DFT results

formula; measured; functional; computed energy gap [eV]
magnesium oxide (MgO); band gap 8.0 eV (probably optical gap); HSE06 on r2SCAN+rVV10 geometries; 6.66